## K2Sb4S7 (C2/c)
DFT-r2SCAN results
remark: doubtful
hole effective mass m_h* harmonically averaged over directions: 2.071 mₑ

## AlB5N6 (Amm2), at 6 GPa
LAK results
calculated band gap E_g: 2.41 eV